DFT results

At the linear response in PBEsol level, Au3Rb2Te3 (space group P-62m, hexagonal) shows an electron-phonon coupling constant of 0.25. At the linear response in PBEsol level, Ag2Ra (space group I4_1/amd, tetragonal) shows an electron-phonon coupling constant of 0.26. At the linear response in PBEsol level, CaTl3 (space group Pm-3m, cubic) shows an electron-phonon coupling constant of 0.72. At the linear response in r2SCAN level, HLi3Pd2 (space group P-3m1, trigonal) shows an electron-phonon coupling constant of 0.12. At the linear response in PBEsol level, GeYZn (space group P-6m2, hexagonal) shows an electron-phonon coupling constant of 0.59.